Formula  Symmetry  System  Theory  Remark  Result  expt.
MgCdSe2  Pmn21  (110) surface, 7.6 Å film  DFT-r2SCAN  -  EA 4.34 eV  -
TiHfCN  P4/mmm  (110) surface, 8.9 Å film  DFT-PBEsol  -  work function Φ 3.04 eV  -
LiN2NaO6  R-3  -  DFT-PBEsol  doubtful: it includes the strain energy of another functional's geometry  ΔH_mix relative to NaNO3 (R-3c) and LiNO3 (R-3c) 1.081 meV per atom  -
hcp Sc  P63/mmc  (10-10) surface, 17.2 Å film  DFT-PBEsol  -  DOS within ~0.2 eV of EF 2.027 states/eV per atom  -
θ-NTa  P-6m2  (11-20) facet, 7.3 Å slab  rev-vdW-DF2  doubtful: it includes the strain energy of another functional's geometry  surface energy 3.52 J m-2  -
theta-Al2O3  -  -  PBE0@PBE  -  calculated band gap 7.00 eV  band gap = 7.4 eV (θ)
HfZr3S2Se4Te2  -  sheet  HSEsol  -  calculated band gap 0.65 eV  -
Co2Fe3Pd  Cmmm  -  DFT-PBE  -  cell volume per atom 12.4 Å^3/atom  -